{"compound": "trigonal LaYCN2O2", "space_group": "P3m1, trigonal", "method": "SevenNet-l3i5 (machine-learned potential)", "volume per atom [A^3/atom]": 15.5}
{"compound": "cubic ScPtNiSn", "space_group": "F-43m, cubic", "method": "PBEsol", "incompressibility [GPa]": 154}